Within rev-vdW-DF2, adsorbed CH3 on the mixed Al/Sc-terminated (111) surface of Al3Sc with a CH3 precoverage of 8.6 per nm² (1.16 nm² of surface per periodic cell) is found to have an adsorbate net charge from Bader charge analysis of -0.73 e, a work-function difference between the surface with and without the adsorbate of -0.02 eV and a wavenumber of the stiffest harmonic adsorbate mode of 3066 cm-1.

The reaction O-Fe(iPr-amd)* + HCOOH → O-Fe(O2CH)* + HiPr-amd (co-reactant's ligand exchange; following O-H* + Fe(iPr-amd)2 → O-Fe(iPr-amd)* + HiPr-amd; the grafted Fe is bonded to one O and one OH of the surface; iPr-amd = N,N'-diisopropylacetamidinato) on α-cristobalite SiO2(101) surface with a single-silanol density of 4.9 nm⁻² (cell cross-section 1.63 nm² parallel to the surface) was studied in rev-vdW-DF2//r2SCAN+rVV10 (remark: r2SCAN+rVV10 missed its lab check on barriers; a lower path may exist), where its surface reaction barrier from the adsorbed reactant, E_act equals 0.13 eV, its transition state energy with respect to the isolated reactants equals -0.54 eV, its backward barrier from the adsorbed products equals 0.52 eV and its max(Ej − Ei) over all states i and later states j of the reaction path, including the desorbed state equals 1.20 eV.

the reaction MoO2(acac)2* → MoO2(acac)* + acac* on Mo(110) precovered with 3.4 C2H5 per nm² (1.75 nm² cell, acac: acetylacetonate) was studied in harmonic transition-state theory on RPBE//rev-vdW-DF2 (remark: the barrier may be far too high, as the path may not begin at the reactant's lowest pose; the barrier may be far too high, as the top wasn't joined to the reactant; no saddle, as the path falls straight to the products; may be too fast, as any rise to the separated fragments isn't counted), where its lg(k_fwd/s⁻¹) at 200 °C equals 7.5, its lg(k_fwd/s⁻¹) at 300 °C equals 8.5, its lg(k_fwd/s⁻¹) at 400 °C equals 9.1 and its log10(sr) at 300 °C, with sr the reactive sticking coefficient without blocking by the layer equals -6.0.

Within HSE06, substitutional N on the O site in zircon-type hafnium orthosilicate (spin state with total moment 1 μB for defect charge +2 and 0 μB for defect charge +1, metastable form of the defect at charge +1) (remark: one charge is never the lowest (negative U); the same atoms are lower as another defect; such barriers missed their lab check, and real ones can be far lower) is found to have a classical barrier for hole capture at charge state +1 (configuration-coordinate diagram) of 0.01 eV and a Marcus activation energy for hole capture by the defect in charge state +1 of 0.00 eV.

polar orthorhombic (Pca21) Hf0.5Zr0.5O2 with uncompensated vacancies on 1.56% of the O sites (clamped to the polar phase's (001) plane at 0% biaxial strain, in its own lowest orientation, one quasi-random Hf16Zr16O63 cell) was studied in r2SCAN+rVV10, where its average QTAIM atomic charge of Hf equals 2.73 e, its average QTAIM atomic charge of Zr equals 2.62 e and its average QTAIM atomic charge of O equals -1.36 e.

IrCl(CO)* → IrCl* + CO* over IrAl(110) terminated by Al and Ir, I precoverage 4.9 nm⁻² (1.02 nm² of surface per periodic cell) was studied in harmonic transition-state theory on RPBE//rev-vdW-DF2, where its lg(k_fwd/s⁻¹) at 200 °C equals -6.1, its lg(k_fwd/s⁻¹) at 300 °C equals -2.8, its lg(k_fwd/s⁻¹) at 400 °C equals -0.4 and its log10 of the reverse reaction rate per site in s⁻¹ at unit coverages and 300 °C equals -4.1.

Within PBEsol on HSE06 geometries, an O vacancy (charge 0; 2.0 Å into the amorphous InGaZn4O7 from the interface; nearest its centre are Zn at 1.6 Å, Ga at 2.0 Å and Zn at 2.0 Å) in a stack of amorphous HfO2 on amorphous InGaZn4O7 (remark: atoms' shifts narrowly missed their lab check; one small model of the interface; includes a wider rearrangement of the stack; atoms move off their sites) is found to have an initial-state contribution to the defect-induced In 3d binding-energy shift of an atom 3.6 Å from the defect's center of 0.11 eV, a defect-induced O 1s core-level binding energy shift (initial-state approximation, single atom at 3.6 Å from the defect centre, 3rd highest in value of 3 groups there) of -0.83 eV, a defect-induced ΔEB(O 1s) (initial state, one atom 3.6 Å from the defect center, 2nd highest of 3 distinct values there) of -0.06 eV and a defect-induced initial-state O 1s binding-energy shift for one atom 3.6 Å from the defect center (highest value among 3 site types at that distance) of 0.03 eV.

An ordered alloy formed by replacing 1 out of every 16 Ru atoms with P in ruthenium metal (space group P63/mmc, no. 194) (neutral Ru15P cell of symmetry Pm, in tension along [0001], other stresses relaxed) was studied in r²SCAN (remark: run without spin, though a magnetic state lies lower at the highest stress; the cell distorts with no load, and only one orientation of that was followed), where its transverse strain along [2-1-10] at 10.6% tensile strain equals -1.9 %, its transverse strain along [2-1-10] at 11.2% tensile strain equals -2.1 % and its transverse strain along [2-1-10] at 12.5% tensile strain equals -2.4 %.